First-principles data

r2SCAN + T-matrix and Boltzmann transport gives Fe at an interstitial site (Feᵢ) in 4H-SiC (4H structure, charge state -2, orientationally averaged, electron-phonon scattering not included) (remark: this method missed its lab check on dopants that give free carriers; the defect's scattering is probably a little low; rough, as it's largely extrapolated to long waves) a phononic thermal conductivity at 300 K with 1 × 10²¹ defects per cubic centimetre of 78.0 W/m-K.

HSE06 on r2SCAN geometries gives an O atom (bonded to 1 Ga and 3 Zn; 3.78 Å from the defect) at interstitial H (charge -1; as a hydroxyl; nearest metals Zn at 2.2 Å, Ga at 2.3 Å, Zn at 2.5 Å, Zn at 2.6 Å and Zn at 2.7 Å) in amorphous gallium-zinc oxide (1:5 Ga:Zn) (remark: such values missed their lab check; a learned potential made the glass; metals trap two of the electrons, and in HSE06 such forms are almost never as stable as charge +1; includes a lasting rearrangement of the glass) a ¹⁷O quadrupolar coupling constant C_Q of -2.24 MHz.

DFT-r2SCAN predicts that tetragonal (P42/nmc) Hf0.5Zr0.5O2 with Sr on 3.12% of the cation sites and compensating vacancies on 1.56% of the O sites (clamped to the polar phase's (111) plane at +3% biaxial strain, in its own lowest orientation, one quasi-random Zr16Hf15SrO63 cell) (remark: not checked against measurements; the tetragonal cell is distorted, and is tetragonal only on average) has an ε_∞ (mean) of 4.74.

HSE06 on r2SCAN geometries gives a Zn atom (neighbours O at 1.89 and 1.98 Å; H at 1.69 and 1.73 Å; nearest metal Zn at 2.95 Å; 1.69 Å from the defect) at an O vacancy holding two H (charge 0; as two H on metals; the missing O was bonded to 1 Ga and 2 Zn; nearest metals Zn at 1.7 Å, Ga at 2.2 Å, Zn at 2.6 Å, Zn at 3.3 Å and Ga at 3.7 Å) in InGaZnO₄ (amorphous, low density, 5.53 g/cm³) (remark: such values missed their lab check; a learned potential made the glass; includes a lasting rearrangement of the glass) a zinc-67 quadrupolar coupling C_Q of 16.7 MHz and an asymmetry parameter η of the electric field gradient tensor of 0.59.

r2SCAN-D4/SMD//B3LYP-D4 gives the formation of NH₃ and InBr(OH)₂(H₂O) from HBr and In(OH)₂(NH₂)(H₂O) in aqueous solution (pure water as a continuum only, non-dissociated solutes at 1 mol/L) (remark: checked against only a few measurements) a Gibbs free energy change for the reaction at 25 °C of -69.3 kJ/mol.

r2SCAN + a Boltzmann size-effect model predicts that CrB-type NiB (J ⟂ [001] within the (110) surface plane, single crystal, Fuchs-Sondheimer-type diffuse surfaces with p = 0) (remark: not checked against measurements; its bulk resistivity comes from a calculation that missed its lab check) has a square-wire resistivity at 295 K and 5 nm linewidth of 37.1 μΩ-cm, a square-wire resistivity at 295 K and 10 nm linewidth of 23.0 μΩ-cm and a square-wire resistivity at 295 K and 20 nm linewidth of 16.0 μΩ-cm.

DFT-r2SCAN gives the O PKA in SiO₂ (α-quartz type, PKA coordinated by 2 Si, 180-atom supercell, 0 K, recoil direction [-0.37 -0.63 1 -0.83], 23° from the direction to a bonded neighbor, impact parameter 0.6 Å with the Si atom 1.5 Å ahead, PKA energy 35.7 eV, single trajectory) (remark: not checked against measurements) a trajectory's peak potential energy above that of the defect-free crystal of 25.56 eV.

unimolecular rate theory on CCSD(T)//PBE0-D3(BJ) gives gaseous SiCl2(CH3)2 (N₂ bath gas at 100 Pa, reactant at 10 Pa) (remark: the same calculation in ωB97M-V missed its lab check on main-group rates; faster routes may be missing) a base-10 logarithm of the total one-step unimolecular dissociation rate in s⁻¹ at 100 °C of -32.2, a base-10 logarithm of the total one-step unimolecular dissociation rate in s⁻¹ at 200 °C of -22.4, a base-10 logarithm of the total one-step unimolecular dissociation rate in s⁻¹ at 300 °C of -16.0, a base-10 logarithm of the total one-step unimolecular dissociation rate in s⁻¹ at 400 °C of -11.2 and an onset temperature of one-step unimolecular decomposition, criterion k_tot = 0.01 s⁻¹ of 705 °C.

rev-vdW-DF2 predicts that Hf(NEtMe)4 adsorbed on Ru(0001), with a full layer of H in fcc hollows (intact molecule, surface coverage 0.63 nm^-2) (remark: not checked against measurements; at best metastable, as a reacted form is lower in r2SCAN+rVV10) has an adsorption energy E_ads (negative = exothermic) of -1.00 eV.

rev-vdW-DF2 on r2SCAN+rVV10 geometries gives the reaction Si-O + NH3 → Si-NH2 + H-O of one molecule with one Si-O bond in SiOCN glass (H atomic fraction 11%, model stoichiometry Si₄₀O₄₀N₁₈C₁₀H₁₄) (at the bond site of the lowest-energy saddle point identified) (remark: barely checked against measurements; the glass is a bond-switching model; probably about 0.2 eV too low, to judge by coupled cluster on molecules) a transition-state energy above the molecule's lowest state beside the bond of 0.80 eV.

HSE06-D3(BJ)//r2SCAN+rVV10 gives the etch step (*Si)SiH2Cl + HF(g) + H2O(g) → *SiH + H2O(g) + SiH2ClF(g) (HF breaking the last Si-Si back bond, with H2O as the proton's relay) on Si(111), with one H on each top Si atom (1.15 nm² cell) (remark: its k-points omit Γ, so the gap may be too wide) a calculated initial thin-slab band gap including surface states of 1.85 eV, a vacuum-aligned HOMO level of the starting slab of -5.50 eV, an energy of the lowest unoccupied state of the initial slab, referenced to vacuum of -3.65 eV, a calculated E_LUMO − E_HOMO of the reacted thin slab (surface states counted, any gas product removed) of 1.85 eV, a vacuum-aligned highest occupied level of the product slab, free of gaseous products of -5.27 eV and a lowest unoccupied eigenvalue of the reacted slab, referenced to the vacuum level, with no gas-phase products present of -3.42 eV.

transition-state theory on optB88-vdW//r2SCAN+rVV10 predicts that the reaction O-H* + HfCp(NMe2)3 → O-Hf(C5H5)(NMe2)2* + HNMe2 (HfCp(NMe2)3 = (cyclopentadienyl)tris(dimethylamido)hafnium) on hydroxylated m-ZrO₂(1̄11) slab carrying 4.5 bridging OH per nm² (A = 1.33 nm², P = 10 Pa) (remark: not checked against measurements; a lower, reacted state exists) has an E_a,des of the gaseous product at 250 °C (Arrhenius) of 1.27 eV and a common logarithm of k_des in s⁻¹ for the volatile product at 250 °C of 5.5.

ωB97M(2)//PBE0-D3(BJ) predicts that the gas-phase reaction GeCp2 + H2O → GeCp(OH) + CpH (remark: not checked against measurements; the barrier from the reactants' complex may be much higher) has a single-step enthalpy barrier at 298 K from separated reactants of 56.1 kJ/mol.

harmonic transition-state theory on RPBE//rev-vdW-DF2 predicts that SiF₂I(ads) → SiF₂(ads) + I(ads) on Si-terminated CoSi₂(111) has a log10 of the forward rate constant in s⁻¹ at 200 °C of 11.3, a log10 of the forward rate constant in s⁻¹ at 300 °C of 11.5, a log10 of the forward rate constant in s⁻¹ at 400 °C of 11.6 and a log₁₀(k_−1/s⁻¹), reverse step, per site with θ = 1 for each reacting adsorbate, T = 300 °C of 9.2.

transition-state theory on rev-vdW-DF2//r2SCAN+rVV10 (no better than guessing on published processes) gives the initial uptake of HfCl4 after the inhibitor butylphosphonic acid (100 Pa; a layer with a one-molecule gap in each cell wherever it stays) on clean Cu(111) versus hydroxylated monoclinic ZrO₂(1̄11) with bridging OH at 4.5 per nm² (precursor pressure of 10 Pa) (remark: this method missed its lab check on sticking probabilities; first steps on ideal surfaces, not a film's selectivity; this approach missed its lab check on selectivity; uptake on Cu(111) is rough; uptake on ZrO2 is rough) a log10 of the uptake rate ratio of Cu(111) to ZrO₂ at 150 °C of -7.9, a log10 of the uptake rate ratio of Cu(111) to ZrO₂ at 250 °C of -6.4 and a log10 of the uptake rate ratio of Cu(111) to ZrO₂ at 350 °C of -5.4.

DFT-r2SCAN gives wurtzite GaN with Ca on 4.17% of the cation sites and Hf on 4.17% of the cation sites (stress-free, one quasi-random Ga44Ca2Hf2N48 cell) (remark: not checked against measurements) an ε_11^S (static, ⊥ c) of 9.93 and an ε_zz (static, z ∥ c) at constant strain of 11.31.

DFT-r2SCAN gives Mo (Im3̄m) (remark: not checked against measurements) a ballistic conductance per cross-sectional area of the bulk crystal for [12̄1] transport at 300 K of 1.19 ×10¹⁵ S/m².

DFT (LDA) gives wurtzite AlN co-doped with Ca (16.7% of cation sites) and Ti (16.7% of cation sites) ((0001) film, -2% epitaxial strain, one Al₃₂Ca₈Ti₈N₄₈ SQS supercell) (remark: the same calculation in r2SCAN+rVV10 missed its lab check) a thickness-extensional coupling factor squared, k_t² of 5.4 %.

PBE0-D3(BJ)//ωB97X-D3(BJ) gives gaseous Co(EtCp)⁻ (quartet, anion of: (ethylcyclopentadienyl)cobalt) (remark: the doublet is spin-contaminated, so the true gap may differ much) a doublet-state electronic energy with respect to the quartet state of 0.28 eV.

DFT-HSE06 predicts that Cu incorporated on the Al sublattice (Cu_Al) in α-Al₂O₃ (R3̄c) (most stable geometry for each charge state) (remark: the supercell may bias an open shell's anisotropy; not checked against measurements) has a formation energy relative to the unstrained crystal at -1.5% hydrostatic volume strain, charge -1, Fermi energy at the valence band edge of 126 meV, a formation energy relative to the unstrained crystal at +1.5% hydrostatic volume strain, charge -1, Fermi energy at the valence band edge of -125 meV, a formation energy at -2% (001) biaxial strain relative to the unstrained crystal, charge state -1, Fermi level at the valence band maximum of 217 meV, a formation energy at +2% (001) biaxial strain relative to the unstrained crystal, charge state -1, Fermi level at the valence band maximum of -444 meV, an E_form(ε = -1%) − E_form(ε = 0), uniaxial σ ∥ [100], q = -1, E_F = E_V, lowest-energy orientation of 13 meV and an E_form(ε = +1%) − E_form(ε = 0), uniaxial σ ∥ [100], q = -1, E_F = E_V, lowest-energy orientation of -104 meV.

harmonic transition-state theory on RPBE//rev-vdW-DF2 predicts that Ta(NH)Cl₃(ads) → Ta(NH)Cl₂(ads) + Cl(ads) on ε-TaN(101̄1) (N termination) (remark: no saddle, as the path falls straight to the products) has a log10 of the forward rate constant in s⁻¹ at 200 °C of 11.1, a log10 of the forward rate constant in s⁻¹ at 300 °C of 11.4, a log10 of the forward rate constant in s⁻¹ at 400 °C of 11.6 and a log₁₀(k_−1/s⁻¹), reverse step, per site with θ = 1 for each reacting adsorbate, T = 300 °C of 3.4.

DFT-r2SCAN predicts that an O atom (bonded to 4 In; 2.37 Å from the defect) at an O vacancy holding one H (charge +1; as H on metal; the missing O was bonded to 2 In and 1 Zn; nearest metals In at 1.8 Å, Zn at 1.9 Å, In at 2.1 Å, In at 3.3 Å and Zn at 3.4 Å) in amorphous indium gallium zinc oxide with an atomic ratio of In:Ga:Zn = 3:1:1 (remark: not checked against measurements; a learned potential made the glass; includes a lasting rearrangement of the glass; without the cell's charged background, about 0.2 eV higher per unit of positive charge; with the core hole its sign may differ) has an initial-state O 1s core-level binding energy shift relative to the O average in the defect-free film of 0.30 eV and an initial-state O 1s core-level binding energy shift relative to the same atom in the defect-free structure of 0.10 eV.

r2SCAN+rVV10//rev-vdW-DF2 predicts that Ir(PF₃)₄ adspecies on the Si-terminated (011) surface of IrSi (cell axes b < a < c) (remark: the same calculation in rev-vdW-DF2 missed its lab check; some starts fell apart, so it may be short-lived) has a ΔE_f [Ir(s), HF(g), PH₃(g), H₂(g) reference] of -10.08 eV.

DFT-HSE06 gives interstitial Fe diffusion in HfO₂ (Pca2₁) (path: the lowest for long-range travel along one line, charge 0) (remark: not checked against measurements) a barrier height for migration of 1.58 eV and a migration volume (positive if pressure raises the barrier) of 2.4 Å3.

r2SCAN+rVV10 gives the reaction [C5H7O2]* + Ru(tmm)(CO)3 → [C5H7O2]Ru(tmm)(CO)2* + CO (Ru(tmm)(CO)3 = tricarbonyl(trimethylenemethane)ruthenium) at a full inhibitor layer of acetylacetone (enol) (bound by Hacac → C5H7O2* + ½ H2; 3.4 per nm²) on bare TiN(100) (1.78 nm² cell) (remark: not checked against measurements; from a constrained structure, not a true saddle; its electronic state is in doubt) an activation barrier from the adsorbed state of 5.15 eV.

rev-vdW-DF2 predicts that the loss of one Cl atom from adsorbed SiCl₄ to the W(110) surface, leaving SiCl₃* and Cl* (remark: not checked against measurements) has a ΔE of reaction with adsorbates at infinite separation of -2.68 eV.

rev-vdW-DF2 predicts that the band of the rock of CH3 bonded to C (mixed with the C-C stretch of CH3 bonded to C; the 3rd highest in wavenumber of 3 such; 3 modes per cell) at the reacting site after the step AsH2C(CH3)3(g) → AsHC(CH3)3* + H* (at two bonded surface atoms (bare Al and bare As)) on clean AlAs(110) (1.4 nm² surface cell) (remark: the product may have lower forms) has an ω_harm (intensity-weighted mean) of 925 cm-1.

CCSD(T)//PBE0-D3(BJ) predicts that the gas-phase reaction SiEt(NMe2)3 → SiEt(NMe2)2 + NMe2 (remark: not checked against measurements) has a BDE_298 of 409.1 kJ/mol.

PBEsol + transition-state theory with r2SCAN vibrations gives paired Al and Mo vacancies in Al₈Mo₃ (C2/m) (β = 101°) (remark: the same calculation in r2SCAN missed its lab check on diffusion in compounds; a lower path may exist; the path runs obliquely to this direction) a log₁₀ of the defect's own diffusivity parallel to a (cm²/s, not multiplied by defect concentration) at 300 °C of -34.1.

LAK on r2SCAN geometries predicts that an O atom (neighbours Ga at 1.82 Å (which has 4 O), Ga at 1.89 Å (4 O), Ga at 2.11 Å (5 O); 2.31 Å from the defect) at an O vacancy (charge +2; the missing O was bonded to 4 Ga; nearest metals Ga at 2.1 Å, Ga at 2.2 Å, Ga at 2.3 Å, Ga at 2.4 Å and Ga at 3.3 Å) in amorphous Ga2O3 (remark: such values missed their lab check; a learned potential made the glass) has a ¹⁷O quadrupolar coupling constant C_Q of 5.98 MHz and an asymmetry parameter η of the electric field gradient tensor of 0.24.

r2SCAN+rVV10//rev-vdW-DF2 gives Rh(acac)(cod) adsorbed on Rh(111) precovered with 5.7 NH per nm² (1.57 nm² cell, acac: acetylacetonate, cod: 1,5-cyclooctadiene) (remark: the same calculation in rev-vdW-DF2 missed its lab check on clean surfaces; the slab's lower magnetic state isn't used; it binds differently on the clean surface) a shift in adsorption energy vs. the clean surface (positive if weaker) of 1.80 eV.

rev-vdW-DF2 predicts that RuO₃(OH)(a) + H(a) → RuO₃(a) + H₂O(a) on RuAl(100) (Al-terminated) (remark: this method puts whole depositions too far uphill) has a ΔE of reaction with adsorbates at infinite separation of 0.98 eV.